DFT results

With r2SCAN+rVV10, we obtain for MoSn11Pb4Te16 (I4/mmm) a theoretical density of 6.96 g/cm3 and an E_coh of 3.27 eV per atom.
Calculations on In3Cu2La3 (Cmcm) with r2SCAN+rVV10 yield a theoretical density of 7.18 g/cm3, a decomposition energy ΔE_d (compound minus competing phases) of 50 meV per atom, an E_coh of 4.07 eV per atom and a N(E_F) of 0.83 per eV per atom.
Calculations on Ta5Ga3 (I4/mcm) with r2SCAN yield a theoretical density of 13.90 g/cm3, a decomposition energy ΔE_d (compound minus competing phases) of 18 meV per atom, an E_coh of 6.36 eV per atom and a N(E_F) of 0.52 per eV per atom.
With r2SCAN, we obtain for SnZnAg2SeS3 (Cm) a theoretical density of 5.04 g/cm3, a decomposition energy ΔE_d (compound minus competing phases) of 25 meV per atom and an E_coh of 3.18 eV per atom.
Calculations on Pd3Sr4Ge (Pmm2) with r2SCAN yield a theoretical density of 5.43 g/cm3, a decomposition energy ΔE_d (compound minus competing phases) of 43 meV per atom, an E_coh of 3.54 eV per atom and a N(E_F) of 0.47 per eV per atom.
With r2SCAN, we obtain for Hf6CN5 (C2/m) a theoretical density of 13.60 g/cm3, a decomposition energy ΔE_d (compound minus competing phases) of 10 meV per atom, an E_coh of 7.66 eV per atom and a N(E_F) of 0.25 per eV per atom.
With r2SCAN+rVV10, we obtain for PbCuAsS3 (Pmn21) a theoretical density of 5.43 g/cm3, a decomposition energy ΔE_d (compound minus competing phases) of 12 meV per atom and an E_coh of 3.64 eV per atom. When it is measured, the density is 5.38 g/cm³ (seligmannite, directly measured).
Calculations on CoZrAs (Pnma) with r2SCAN yield a theoretical density of 8.27 g/cm3, a decomposition energy ΔE_d (compound minus competing phases) of 35 meV per atom, an E_coh of 5.28 eV per atom and a N(E_F) of 0.19 per eV per atom.
With r2SCAN, we obtain for Sc4GeS2 (Cmcm) a theoretical density of 3.87 g/cm3, a decomposition energy ΔE_d (compound minus competing phases) of 27 meV per atom, an E_coh of 5.24 eV per atom and a N(E_F) of 0.65 per eV per atom.
With r2SCAN, we obtain for ZnCdCu4Ge2S8 (P-42m) a theoretical density of 4.52 g/cm3, a decomposition energy ΔE_d (compound minus competing phases) of 8 meV per atom and an E_coh of 3.63 eV per atom.
With r2SCAN, we obtain for AlBaNaH6 (F-43m) a theoretical density of 2.83 g/cm3, a decomposition energy ΔE_d (compound minus competing phases) of 4 meV per atom and an E_coh of 2.71 eV per atom.
With PBEsol, we obtain for InHf2C MAX phase a theoretical density of 11.66 g/cm3, a decomposition energy ΔE_d (compound minus competing phases) of -39 meV per atom and a N(E_F) of 0.24 per eV per atom. When it is measured, the density is 11.57 g/cm³ (theoretical density from lattice parameters).
With r2SCAN, we obtain for SrNb31N32 (Pm-3m) a theoretical density of 8.15 g/cm3, a decomposition energy ΔE_d (compound minus competing phases) of 254 meV per atom, an E_coh of 6.61 eV per atom and a N(E_F) of 0.48 per eV per atom.
Calculations on AlGeSe (R-3m) with r2SCAN+rVV10 yield a theoretical density of 4.08 g/cm3, a decomposition energy ΔE_d (compound minus competing phases) of 13 meV per atom and an E_coh of 4.08 eV per atom.
Calculations on Ti5C3As2 (R-3m) with r2SCAN yield a theoretical density of 5.60 g/cm3, a decomposition energy ΔE_d (compound minus competing phases) of 6 meV per atom, an E_coh of 6.21 eV per atom and a N(E_F) of 0.60 per eV per atom.
Calculations on ZnRhLa (Pnma) with r2SCAN+rVV10 yield a theoretical density of 8.42 g/cm3, a decomposition energy ΔE_d (compound minus competing phases) of 6 meV per atom, an E_coh of 4.59 eV per atom and a N(E_F) of 0.48 per eV per atom.
Calculations on InZn3AgS5 (C2221) with r2SCAN yield a theoretical density of 4.49 g/cm3, a decomposition energy ΔE_d (compound minus competing phases) of 19 meV per atom and an E_coh of 3.25 eV per atom.
Calculations on CrMoC (P21/c) with r2SCAN yield a theoretical density of 7.68 g/cm3, a decomposition energy ΔE_d (compound minus competing phases) of 66 meV per atom, an E_coh of 5.62 eV per atom and a N(E_F) of 0.64 per eV per atom.
Calculations on spinel TiCo2O4 (Fd-3m) with r2SCAN yield a theoretical density of 5.14 g/cm3, a decomposition energy ΔE_d (compound minus competing phases) of 50 meV per atom and an E_coh of 5.70 eV per atom. When it is measured, the density is 5.1 g/cm³ (cubic, 298 K).
Calculations on Tl2ZnGeTe4 (I-42m) with r2SCAN+rVV10 yield a theoretical density of 7.21 g/cm3, a decomposition energy ΔE_d (compound minus competing phases) of -6 meV per atom and an E_coh of 2.88 eV per atom.
Calculations on CdPd2Si (Cmcm) with r2SCAN yield a theoretical density of 9.26 g/cm3, an E_coh of 3.99 eV per atom and a N(E_F) of 0.213 per eV per atom.
With r2SCAN+rVV10, we obtain for BiPdTe (P213) a theoretical density of 9.81 g/cm3, a decomposition energy ΔE_d (compound minus competing phases) of -38 meV per atom, an E_coh of 3.50 eV per atom and a N(E_F) of 0.46 per eV per atom. Measurements on it find a density of 10 g/cm³ (michenerite, X-ray density, approximate).
With r2SCAN+rVV10, we obtain for Ti2Ga2Al (P4/m) a theoretical density of 5.65 g/cm3, a decomposition energy ΔE_d (compound minus competing phases) of 8 meV per atom, an E_coh of 4.43 eV per atom and a N(E_F) of 0.55 per eV per atom.
Calculations on Ti2Ga2O7 (P2/m) with r2SCAN yield a theoretical density of 4.83 g/cm3, a decomposition energy ΔE_d (compound minus competing phases) of 11 meV per atom and an E_coh of 5.90 eV per atom.